Computed values

interstitial zinc near the interface between amorphous SiO2 and amorphous InGaZnO4 in model 2 (6.6 Å into the amorphous InGaZnO4 from interface 2, bonded to 4 O at charge +2, Fermi level at the VBM of amorphous InGaZnO4, against hcp Zn) was studied in DFT (r2SCAN) (remark: one site in one model; includes a wider rearrangement of the stack; the defect moves or rebonds away from this site; not converged with the cell's size; not checked against measurements), where its E^f (q = +2) equals -3.68 eV. An O atom (bonded to 2 Ga and 1 Zn; 2.75 Å from the defect) at an O vacancy (charge 0; the missing O was bonded to 2 Ga and 1 Zn; nearest metals Ga at 1.5 Å, Ga at 1.6 Å, Zn at 1.6 Å, Zn at 3.7 Å and Ga at 3.8 Å) in amorphous Ga-Zn mixed oxide with a molar Ga-to-Zn ratio of 2:1 was studied in LAK on r2SCAN geometries (remark: such values missed their lab check; a learned potential made the glass), where its C_Q(¹⁷O) equals 4.92 MHz. Within hybrid DFT (HSE06), an Ag-for-Zr substitution (Ag_Zr) in baddeleyite (ZrO2) (charge 0, spin 1/2, about C1 symmetry, nucleus: O with 1 Ag at 1.98 Å and 2 Zr at 2.10 to 2.15 Å, 2.77 Å from the atom with the most spin) (remark: a lower, rearranged state exists) is found to have a local p-channel spin population (PAW-sphere projection) of 0.019 electrons. Within transition-state theory on rev-vdW-DF2//r2SCAN+rVV10, the reaction O-H* + O-Nb(OEt)4* → (O)2Nb(OEt)3* + EtOH (later ligand exchange; following O-H* + Nb(OEt)5 → O-Nb(OEt)4* + EtOH; the grafted Nb is bonded to one O and one OH of the surface) on a-SiO2 at a surface coverage of 4.1 OH/nm² (1.45 nm² cell) (remark: r2SCAN+rVV10 missed its lab check on barriers; one patch of a glass that a learned potential made; the products lie above the transition state) is found to have a barrier-crossing rate constant at 100 °C expressed as log10(k/s⁻¹) of 9.3, a barrier-crossing rate constant at 200 °C expressed as log10(k/s⁻¹) of 9.9, a barrier-crossing rate constant at 300 °C expressed as log10(k/s⁻¹) of 10.3 and a barrier-crossing rate constant at 400 °C expressed as log10(k/s⁻¹) of 10.6. An O atom (bonded to 1 H at 1.00 Å and 3 Hf at 2.17 to 2.31 Å; bonded to the added H; 3.3 Å into the amorphous HfO2 from the interface) at an O vacancy with added 2 H (charge +4; 1.0 Å into the amorphous HfO2 from the interface) in a stack of amorphous HfO2 film on amorphous InGa3Zn2O8 was studied in HSE06 ΔSCF (remark: atoms' shifts narrowly missed their lab check; one small model of the interface; includes a wider rearrangement of the stack; the passivant doesn't stay bonded at the defect), where its O 1s chemical shift relative to the same atom in the absence of the defect equals 1.93 eV. Within rev-vdW-DF2//r2SCAN+rVV10, the reaction Cu* + Cl* + H2O(g) → Cu(OH)* + HCl(g) at a top Cu atom (originally bonded to 3 Cl) on CuCl(110) (1.60 nm² cell) (remark: not checked against measurements; the whole slab distorted, so it may not be the real surface) is found to have a reaction energy ΔE for taking up the ligand of 0.86 eV. Within DD-RSH-CAM, a Cu-for-Si substitution (Cu_Si) in zircon (ZrSiO4) (remark: this method missed its lab check) is found to have a most positive thermodynamically stable charge state of 1 e and a lowest charge state that is stable of -3 e. Within r2SCAN+rVV10//rev-vdW-DF2, the MoBr4 adsorbate on a tetragonal MoSi2(112) slab with Si termination and a pre-existing Si adlayer of 16.9 atoms/nm² (1.24 nm² cell) (remark: the same calculation in rev-vdW-DF2 missed its lab check on clean surfaces; the surface itself rearranges; the layer rearranges into a lower form than its reference; an adsorbed state may be short-lived; the layer has a lower arrangement that the search missed) is found to have a binding energy to the surface (negative if bound) of -3.18 eV. The B–As complex (B_C–As_Si) in 4H-SiC (in its lowest form at each charge) was studied in DFT (r2SCAN) (remark: not checked against measurements), where its Ω_rel at q = 0 equals 6.9 Å3, its strain derivative of the formation energy in charge state 0 under tensile biaxial strain in the (001) plane equals -175 meV/%, its minimum ∂E_form/∂ε over orientations, uniaxial tension along [100] with lateral relaxation, charge state 0 equals -74 meV/% and its rate of change of the formation energy with uniaxial-stress tensile strain along [100], q = 0, highest value over orientations equals -68 meV/%. Within DD-r2SCAN, the In–F complex (In_Ga–F_N) in GaN (in its lowest form at each charge) (remark: not checked against measurements) is found to have a lowest eigenvalue of the elastic dipole tensor in charge state 0 (positive for lattice expansion) of 7.2 eV, a middle principal value of the elastic dipole tensor P_ij at q = 0 (positive = expands the crystal) of 16.3 eV and a highest principal component of the elastic dipole tensor, P_max (charge state 0, positive for expansion of the host) of 19.0 eV. TS2 for cleavage of the Ge–O bond of the GeO2 model cluster Ge(OH)3-OGe(OH)3 by H3PO4 in water (2 further explicit waters, etchant at 1 mol/L, associative path; at this point: H transfer) was studied in B3LYP-D4/C-PCM, where its Ge–O(leaving group) distance equals 2.015 Å and its magnitude of the imaginary frequency ν‡ equals 542 cm⁻¹. Within PW6B95-D3(BJ)//ωB97X-D3(BJ), the gas-phase protolysis Ti(N(CH3)2)3Cp + CH3OH → Ti(N(CH3)2)3(CH3O) + CpH (remark: the same calculation in ωB97M-V missed its lab check on activation energies; part of the path wasn't followed, so the barrier may be higher) is found to have an activation enthalpy ΔH‡ at 298 K for the singlet pathway from isolated reactants of 69.5 kJ mol⁻¹.